{"compound": "cubic nickelous oxide", "system": "neutral O monovacancy (V_O)", "method": "r2SCAN+U with the RPA's correction", "energy of a vacancy of O with the RPA's correction [eV]": 4.07}
{"compound": "forsterite (dimagnesium silicate)", "system": "neutral O monovacancy (V_O)", "method": "r2SCAN with the RPA's correction", "energy of a vacancy of O with the RPA's correction [eV]": 6.50}
{"compound": "cubic BaSnO3", "space_group": "Pm-3m", "system": "neutral O vacancy", "method": "r2SCAN with the RPA's correction", "energy of a vacancy of O with the RPA's correction [eV]": 4.73}
{"compound": "PtSnO4", "space_group": "#109", "system": "neutral O monovacancy (V_O)", "method": "r2SCAN with the RPA's correction", "energy of a vacancy of O with the RPA's correction [eV]": 3.63}
{"compound": "orthorhombic calcium titanium trioxide", "space_group": "#62", "system": "neutral O monovacancy (V_O)", "method": "r2SCAN with the RPA's correction", "energy of a vacancy of O with the RPA's correction [eV]": 5.84}
{"compound": "spinel magnesium orthogermanate", "system": "neutral O monovacancy (V_O)", "method": "r2SCAN with the RPA's correction", "energy of a vacancy of O with the RPA's correction [eV]": 5.13}
{"compound": "NaCuO2", "space_group": "C2/m", "system": "neutral O vacancy", "method": "r2SCAN with the RPA's correction", "energy of a vacancy of O with the RPA's correction [eV]": 2.19}
{"compound": "Sr2RhHfO6", "space_group": "#12", "system": "neutral O monovacancy (V_O)", "method": "r2SCAN with the RPA's correction", "energy of a vacancy of O with the RPA's correction [eV]": 3.35}
{"compound": "Ag2InGaO4", "space_group": "#10", "system": "neutral O monovacancy (V_O)", "method": "r2SCAN with the RPA's correction", "energy of a vacancy of O with the RPA's correction [eV]": 3.60}
{"compound": "HgCdO2", "space_group": "C2/m", "system": "neutral O vacancy", "method": "r2SCAN with the RPA's correction", "energy of a vacancy of O with the RPA's correction [eV]": 1.85}
{"compound": "ilmenite-type ZnMnO3", "system": "neutral O monovacancy (V_O)", "method": "r2SCAN with the RPA's correction", "energy of a vacancy of O with the RPA's correction [eV]": 3.43}
{"compound": "IrO2 (iridium(IV) oxide)", "space_group": "#136", "system": "neutral O monovacancy (V_O)", "method": "r2SCAN with the RPA's correction", "energy of a vacancy of O with the RPA's correction [eV]": 3.56}
{"compound": "NaHgAsO4", "space_group": "#63", "system": "neutral O monovacancy (V_O)", "method": "r2SCAN with the RPA's correction", "energy of a vacancy of O with the RPA's correction [eV]": 2.54}
{"compound": "spinel ZnIn2O4", "space_group": "Fd-3m", "system": "neutral O vacancy", "method": "r2SCAN with the RPA's correction", "energy of a vacancy of O with the RPA's correction [eV]": 4.54}
{"compound": "cubic BaZrO3", "space_group": "Pm-3m", "system": "neutral O vacancy", "method": "r2SCAN with the RPA's correction", "energy of a vacancy of O with the RPA's correction [eV]": 7.16}
{"compound": "CaHgO2", "space_group": "#166", "system": "neutral O monovacancy (V_O)", "method": "r2SCAN with the RPA's correction", "energy of a vacancy of O with the RPA's correction [eV]": 2.74}
{"compound": "geikielite (magnesium titanium trioxide)", "system": "neutral O monovacancy (V_O)", "method": "r2SCAN with the RPA's correction", "energy of a vacancy of O with the RPA's correction [eV]": 6.37}